Relaxed structures from a DFT study of these cases:
- bulk polar (Pca21) Hf0.5Zr0.5O2; ordered alloy, stress-free
- bulk fcc Ir; stress-free
- a shorted capacitor of polar (Pca21) Hf0.5Zr0.5O2 (111) between Ir(111) electrodes; 6 cation planes thick, ordered alloy, fcc Ir strained to fit the film, abrupt single-domain model

They can include metastable forms, forms that only their symmetry keeps from distorting, and reference structures, such as a clean host or a free molecule. Many lattices were held, and may come from another functional. Learned potentials proposed many of the starting structures, and made any amorphous part.

A periodic stack of film and electrode (12 Hf, 35 Ir, 52 O and 12 Zr atoms), relaxed in r2SCAN+rVV10 with its third lattice vector free:
111
Lattice="-3.4862 6.227 0 -7.2698 0 0 1.9662 -2.1774 29.7747" pbc="T T T"
Hf -8.985 3.203 0.175
O -3.475 1.97 0.482
O -9.093 5.296 0.907
O -6.998 3.004 0.953
O -0.697 0.385 1.64
O -4.61 3.735 1.875
O -3.368 -0.055 2.036
O -1.894 3.168 2.277
O -5.506 1.142 2.698
Hf -3.576 1.994 2.747
Zr -7.315 2.062 2.88
Zr -8.705 5.235 2.99
Hf -5.198 5.313 3.071
O -6.949 4.074 3.479
O -1.801 1.153 3.771
O -3.265 5.098 3.838
O -4.152 2.516 4.595
O -8.089 5.832 4.908
O -6.863 2.073 5.022
O -5.38 5.29 5.194
O -1.727 3.274 5.597
Hf -7.049 4.104 5.715
Zr -3.543 4.179 5.831
Zr -1.442 1.135 5.914
Hf -5.201 1.215 6.018
O -6.963 -0.038 6.411
O -5.278 3.286 6.732
O -3.257 1.006 6.795
O -7.647 4.632 7.561
O -0.814 1.738 7.825
O -3.072 4.185 7.96
O -5.38 1.179 8.135
O -5.217 5.393 8.543
Hf 0.216 -0.001 8.655
Zr -3.561 0.058 8.78
Zr -4.92 3.26 8.862
Hf -8.674 3.338 8.963
O -3.169 2.073 9.365
O -6.725 3.143 9.738
O -8.786 5.413 9.711
O -0.421 0.584 10.462
O -4.228 3.904 10.75
O -3.105 0.051 10.902
O -1.585 3.306 11.067
O -5.19 1.336 11.467
Hf -3.261 2.115 11.542
Zr -7.031 2.162 11.725
Hf -1.436 -0.764 11.869
Zr -8.396 5.32 11.872
O -6.596 4.155 12.299
O -1.567 1.319 12.628
O 0.52 -0.658 12.734
O -3.846 2.877 13.366
O -4.133 -0.065 13.641
O -1.626 -0.835 13.93
O -6.544 2.058 13.851
O -8.673 3.727 13.9
Hf -6.78 4.228 14.559
Zr -3.295 4.484 14.591
Zr -1.223 1.438 14.718
Hf -4.699 1.535 14.688
O -4.936 3.496 15.747
O -2.895 1.806 15.814
O -0.664 -0.049 16.006
O -7.51 2.738 16.047
O -3.468 -0.784 16.134
O -5.602 0.753 16.204
O -2.159 4.45 16.226
Ir -2.857 1.784 17.916
Ir -4.895 3.546 17.881
Ir -3.406 -0.875 17.998
Ir -0.813 -0.012 17.958
Ir -7.483 2.678 17.98
Ir -5.487 0.885 18.052
Ir -2.273 4.426 18.055
Ir -1.878 -1.173 20.128
Ir -3.902 0.621 20.14
Ir -1.291 1.491 20.132
Ir -5.945 2.389 20.149
Ir -3.333 3.269 20.14
Ir -7.965 4.162 20.144
Ir -6.537 -0.296 20.153
Ir -0.312 -1.468 22.393
Ir -4.976 -0.576 22.376
Ir -2.347 0.314 22.375
Ir -7.014 1.212 22.4
Ir -4.392 2.092 22.411
Ir -1.789 2.978 22.387
Ir -6.419 3.874 22.4
Ir -3.413 -0.844 24.525
Ir 1.224 -1.757 24.614
Ir -0.785 0.046 24.629
Ir -5.476 0.909 24.605
Ir -2.825 1.816 24.605
Ir -7.494 2.701 24.606
Ir -4.866 3.59 24.604
Ir -1.882 -1.142 26.745
Ir -3.87 0.629 26.726
Ir -5.941 2.41 26.74
Ir -7.945 4.231 26.723
Ir 0.761 -0.288 26.809
Ir -1.309 1.533 26.843
Ir -3.356 3.283 26.865
O -5.939 2.286 28.713
O 0.878 -0.56 28.852
O -1.365 1.945 28.944
O -3.693 -1.072 29.191
O -3.544 3.134 29.214
Hf -1.598 3.978 29.583
Zr -3.253 0.955 29.711
Zr -5.438 4.006 29.735

A periodic stack of film and electrode (12 Hf, 35 Ir, 52 O and 12 Zr atoms), relaxed in r2SCAN+rVV10 with its third lattice vector free:
111
Lattice="-3.4862 6.227 0 -7.2698 0 0 -1.2575 3.0819 30.0871" pbc="T T T"
Hf -1.779 3.173 0.136
O -3.558 1.978 0.581
O -8.726 5.253 0.782
O -7.069 2.885 0.886
O -3.919 6.377 1.735
O -4.754 3.574 2.062
O -6.764 6.231 2.14
O -1.93 3.169 2.207
O -5.478 1.092 2.81
Hf -3.545 1.97 2.774
Zr -7.248 2.072 2.796
Zr -8.68 5.24 2.881
Hf -5.145 5.291 3.036
O -7.019 4.059 3.492
O -1.653 1.195 3.777
O -3.194 4.957 3.891
O -4.04 2.407 4.698
O -8.114 5.764 4.974
O -6.801 2.085 5.081
O -5.355 5.277 5.164
Hf -7.02 4.101 5.689
O -8.952 3.219 5.767
Zr -3.483 4.16 5.796
Zr -1.392 1.119 5.875
Hf -5.151 1.185 6.003
O -10.455 6.176 6.462
O -3.193 0.912 6.849
O -5.202 3.305 6.764
O -7.55 4.561 7.629
O -0.819 1.662 7.938
O -3.025 4.19 8.037
O -5.345 1.166 8.147
O -5.165 5.354 8.671
Hf -10.498 6.21 8.655
Zr -4.879 3.241 8.837
Zr -6.969 6.276 8.753
Hf -8.627 3.315 8.945
O -3.169 2.065 9.419
O -8.697 5.417 9.732
O -6.678 3.054 9.817
O -3.788 6.689 10.59
O -4.266 3.829 10.843
O -6.508 6.276 10.986
O -8.815 3.291 11.114
O -5.165 1.235 11.649
Hf -3.224 2.102 11.577
Zr -6.995 2.148 11.699
Zr -8.348 5.339 11.801
Hf -4.824 5.416 11.945
O -6.592 4.169 12.406
O -1.484 1.305 12.703
O -2.873 5.265 12.813
O -3.885 2.751 13.393
O -7.639 5.946 13.79
O -6.587 2.151 13.886
O -5.001 5.446 14.155
O -8.611 3.465 14.499
Hf -6.712 4.212 14.537
Zr -3.212 4.23 14.717
Hf -8.347 7.55 14.713
Zr -4.536 7.466 14.768
O -9.96 6.334 15.36
O -2.964 1.585 15.476
O -5.036 3.324 15.514
Ir -9.352 6.689 17.399
Ir -7.858 2.3 17.524
Ir -5.241 3.191 17.532
Ir -7.279 4.92 17.483
Ir -6.641 7.624 17.507
Ir -2.6 4.078 17.589
Ir -4.658 5.833 17.574
Ir -7.778 6.443 19.635
Ir -3.703 2.867 19.69
Ir -5.745 4.646 19.707
Ir -5.137 7.342 19.717
Ir -9.783 8.199 19.677
Ir -8.33 3.786 19.75
Ir -3.11 5.556 19.75
Ir -2.133 2.607 21.919
Ir -6.79 3.502 21.933
Ir -4.187 4.368 21.927
Ir -8.845 5.277 21.938
Ir -6.212 6.161 21.893
Ir -3.613 7.047 21.937
Ir -8.248 7.923 21.907
Ir -2.614 4.088 24.087
Ir -7.258 4.972 24.13
Ir -4.654 5.896 24.132
Ir -6.71 7.669 24.103
Ir -5.236 3.192 24.172
Ir -9.314 6.738 24.211
Ir -11.315 8.532 24.18
Ir -5.758 4.646 26.339
Ir -7.683 6.548 26.302
Ir -3.683 2.894 26.353
Ir -8.263 3.825 26.355
Ir -3.193 5.579 26.383
Ir -5.058 7.37 26.375
Ir -9.769 8.217 26.422
O -8.804 5.411 27.524
O -5.516 8.889 27.649
O -4.346 4.279 27.721
O -6.201 6.2 27.683
O -9.461 8.058 28.358
O -6.947 4.233 29.415
O -2.696 4.419 29.535
O -4.639 7.258 29.519
O -6.976 8.143 29.807
Zr -5.018 3.155 29.863
Hf -4.779 9.27 29.857
Zr -6.47 6.196 30.066
